r2SCAN on HSE06 geometries run on hafnium zirconate (HfZrO4) (Pc, monoclinic), Sc(Hf)–H(i), polar orthorhombic phase, Hf and Zr in alternate (001) planes, charge -1, spin 1/2, about C1 symmetry, nucleus: Zr with 7 O at 2.05 to 2.25 Å, 3.54 Å from the atom with the most spin (remark: not checked against measurements; this charge is never the stable one) finished: ⁹¹Zr nuclear quadrupole coupling constant (NQCC) = -21.5 MHz
HSE06 run on monoclinic zirconium oxide, Tc(Zr), charge -1, spin 1, about C1 symmetry, nucleus: Zr with 7 O at 2.06 to 2.28 Å, 3.34 Å from the atom with the most spin (remark: not checked against measurements) finished: ⁹¹Zr nuclear quadrupole coupling constant (NQCC) = -27.8 MHz, asymmetry parameter of the electric-field-gradient (EFG) tensor = 0.03